Compound	Symmetry	Method	Bulk modulus B [GPa]
tetragonal Ba3Fe2O6	No. 139	r2SCAN+U	105
orthorhombic GdCrB4	No. 55	r2SCAN meta-GGA	199
trigonal Fe5Ir	No. 164	r2SCAN meta-GGA	202
tetragonal PbSn3	No. 115	r2SCAN+rVV10	41
rhombohedral Sc4Ir2Pd	No. 166	r2SCAN meta-GGA	128
K2CrO3	Cmc21	r2SCAN+U	46
tetragonal TlLaTiO4	No. 129	r2SCAN+rVV10	76
rhombohedral Bi2GeSe4	No. 160	r2SCAN+rVV10	35
CaMgF4	C2/c	r2SCAN meta-GGA	85
orthorhombic MnFe3O5	No. 63	r2SCAN+U	183
tetragonal LuZrSb	No. 139	r2SCAN meta-GGA	86
Li2Ga7	R3m	r2SCAN meta-GGA	55
Ni3Cu	Pm-3m	r2SCAN meta-GGA	206
CuCdGaS3	Cc	r2SCAN+rVV10	78
NdMg5Sb4	P-3m1	r2SCAN+rVV10	50
cubic perovskite RbNiF3	-	r2SCAN+U	85